Formula  Space group  System  Functional  Energy of formation [eV]
PbGeO$_{4}$  Pmn2$_{1}$  neutral Pb vacancy defect, 24-atom cell, from the pure elements  LDA  9.34